Computed values

Formula & Symmetry & System & Functional & Remark & Result & experiment \\
\hline
Ca$_2$SrBaO$_2$S$_2$ & P3m1, trigonal & - & MACE-MPA-0 (machine-learned potential) & - & single-crystal elastic constant C44 21.68 GPa; Poisson's ratio (Voigt–Reuss–Hill average) 0.315; longitudinal wave velocity of the polycrystalline aggregate 4.639 km/s; polycrystalline shear wave velocity 2.413 km/s; θ$_D$^el 274.3 K & - \\
PdRu$_5$Si$_4$ & P4/mmm, tetragonal & - & hybrid DFT (HSE06) & - & DOS within ~0.2 eV of E$_F$ 0.407 states/eV per atom & - \\
La2AuCuGe2 & P3m1 & - & PET-OMAD-S (machine-learned potential) & - & single-crystal elastic constant C44 38.86 GPa; Poisson's ratio (Voigt–Reuss–Hill average) 0.305; longitudinal wave velocity of the polycrystalline aggregate 3.904 km/s; polycrystalline shear wave velocity 2.067 km/s; θ$_D$^el 245.1 K & - \\
NiYB$_2$ & Amm2, orthorhombic & +2.25% strain applied along the [100] axis & CHGNet 0.3.0 (machine-learned potential) & without LO-TO splitting & maximum zone-center phonon frequency (no LO-TO splitting) 902 cm^-1 & - \\
LuTaO4 & P2/c & +1.6% uniaxial strain along [010] & HSE06+BSE & doubtful & lowest direct exciton binding energy 1.073 eV; energy of the first bright exciton 5.192 eV; n at 589 nm including e–h interaction 2.178 & - \\
MgHg2ZnS4 & R3m & - & DFT (PBEsol) & - & bulk modulus B$_0$ 62 GPa & - \\
NiCoLa$_2$O$_6$ & R$\bar{3}$, rhombohedral & - & optB88-vdW & doubtful: it includes the strain energy of another functional's geometry & heat of formation -2.54 eV per atom & - \\
AlGa$_3$InAs$_2$Sb$_3$ & Cm, monoclinic & - & DFT (r2SCAN) & - & volume 27.4 Å3/atom & - \\
AuRb$_4$ICl$_2$ & P2/m, monoclinic & - & DFT (PBEsol) & doubtful & CBM effective mass 0.71 m_e & - \\
TaYN$_2$O & Ima2, orthorhombic & - & DFT (r2SCAN) & - & volume 12.4 Å3/atom & - \\
Mg$_2$STe & P3m1, trigonal & - & PET-OMAD-S (machine-learned potential) & - & volume 27.5 Å3/atom & - \\
MgCa$_3$PAsI$_2$ & Pm, monoclinic & - & DFT (PBEsol) & - & bulk modulus B$_0$ 33 GPa & - \\
HgSrF$_4$ & P4/nmm, tetragonal & superlattice with a 2 + 2 repeat & SevenNet-l3i5 (machine-learned potential) & - & heat of formation -2.72 eV per atom & - \\
Sn$_2$Ge$_7$Si & Cm, monoclinic & - & DFT (PBEsol) & - & volume 24.7 Å3/atom & - \\
GaAg$_2$BO$_4$ & I$\bar{4}$, tetragonal & +1.5% isotropic strain within the (001) plane & MACE-MPA-0+D3(BJ) (machine-learned potential) & - & volume 11.5 Å3/atom & - \\
Co$_3$Ta$_4$ & P6/mmm, hexagonal & - & EAM (force field) & - & single-crystal elastic constant C44 20.41 GPa; Poisson's ratio (Voigt–Reuss–Hill average) 0.369; longitudinal wave velocity of the polycrystalline aggregate 3.873 km/s; polycrystalline shear wave velocity 1.766 km/s; θ$_D$^el 240.2 K & - \\
WCoPt & Imm2 & - & hybrid DFT (HSE06) & - & lowest Γ-point phonon frequency excluding acoustic modes (imaginary reported as negative) 122.9 cm^-1 & - \\
Sr$_3$BaS$_4$ & P4/mmm, tetragonal & - & DFT (r2SCAN) & doubtful & CBM effective mass 0.44 m_e & - \\
HfAsBi & P4/nmm, tetragonal & - & PET-MAD-S 1.6 (machine-learned potential) & - & bulk modulus B$_0$ 89 GPa & - \\
AgTi & Pmma, orthorhombic & +1.2% isotropic strain within the (010) plane & DFT (LDA) & - & DOS within ~0.2 eV of E$_F$ 1.550 states/eV per atom; Fermi velocity averaged over the Fermi surface 2.423 10⁵ m/s; spin polarization P close to the Fermi level -5.47 %; largest atomic spin magnetic moment 0.159 Bohr magnetons & - \\
Zn$_5$MgS$_5$Se & P3m1, trigonal & - & DFT (PBEsol) & without LO-TO splitting & maximum zone-center phonon frequency (no LO-TO splitting) 392 cm^-1 & - \\
InCo$_2$Mn & Fm$\bar{3}$m, cubic & - & hybrid DFT (HSE06) & doubtful & heat of formation -0.16 eV per atom & - \\
Pt$_2$ZrS$_2$Se$_4$ & P3m1, trigonal & sheared by +1.5% between the [11$\bar{2}$0] and [1$\bar{1}$00] axes & r²SCAN+D3(BJ) & - & average distance from each atom to its closest neighbor 2.512 Å; smallest first-neighbour distance of sulfur 2.422 Å; maximum first-shell bond length around sulfur 2.564 Å & - \\
B2 FeCo & Pm$\bar{3}$m, cubic & - & DFT (LDA) & - & DOS within ~0.2 eV of E$_F$ 0.995 states/eV per atom; Fermi velocity averaged over the Fermi surface 3.052 10⁵ m/s; spin polarization P close to the Fermi level -68.80 %; largest atomic spin magnetic moment 2.532 Bohr magnetons & ordered moment = 2.9 μB (for Fe) \\